Crystal & Case & Method & Remark & Result \\
\hline
cubic boron arsenide & iron interstitial, defect conc. 1E20/cm3, q = +1, 3 unpaired e⁻, excl. free-carrier scattering & r²SCAN + T-matrix and Boltzmann transport & this method missed its lab check on dopants that give free carriers; leaves out scattering by the defect's spin or reorientation; rough, as its electronic state depends on the k-points & mean phonon-defect scattering rate from the force-constant change alone (1.5 THz) 0.16 ns⁻¹; mean phonon-defect scattering rate from the force-constant change alone (2 THz) 0.55 ns⁻¹; mean phonon-defect scattering rate from the force-constant change alone (3 THz) 4.0 ns⁻¹; mean phonon-defect scattering rate from the force-constant change alone (4 THz) 29 ns⁻¹; mean phonon-defect scattering rate from the force-constant change alone (6 THz) 74 ns⁻¹; mean phonon-defect scattering rate from the force-constant change alone (8 THz) 71 ns⁻¹ \\
Si-H bond oxidation by H2O2 with F⁻ ions in aqueous solution, SiH(GeH3)2-H cluster model of SiGe & stepwise oxidation by 1 molar preassociated etchant with 3 added explicit waters & LC-ωPBE-D3(BJ)/SMD//B3LYP-D4 & this method missed its lab check & Gibbs energy of the reactant complex relative to the separated reactants (25 °C) 19.4 kJ/mol; Gibbs energy of the first transition state relative to the separated reactants (Si-O forms and 2 H transfers, 25 °C) 84.6 kJ/mol; Gibbs energy of the intermediate relative to the separated reactants (adduct, 25 °C) 82.3 kJ/mol; Gibbs energy of the second transition state relative to the separated reactants (H-O forms, Si-H breaks, O-O breaks and H transfer, 25 °C) 154.4 kJ/mol; Gibbs energy of the product complex relative to the separated reactants (25 °C) -389.9 kJ/mol \\